FeAgZn6 (P4/mmm) by r²SCAN + spin-orbit coupling -> mL(Fe) with spins along the c direction 0.058 μB, mL(Fe) with spins along the a direction 0.058 μB